1. Cr3Zn2N (P4132): r2SCAN + SOC orbital moments (spins along a, Cr) -0.013 μB, orbital moments (spins along b, Cr) -0.013 μB